With LAK on r²SCAN geometries, we obtain for an O atom (bonded to 2 In and 2 Zn; 3.79 Å from the defect) at an O vacancy (charge 0; the missing O was bonded to 2 In, 1 Ga and 1 Zn; nearest metals Zn at 1.8 Å, Ga at 1.9 Å, In at 2.6 Å, In at 2.6 Å and Ga at 3.3 Å) in amorphous InGaZnO4 of low density (4.75 g/cm³) (remark: such values missed their lab check; a learned potential made the glass) a ¹⁷O C_Q of 2.37 MHz.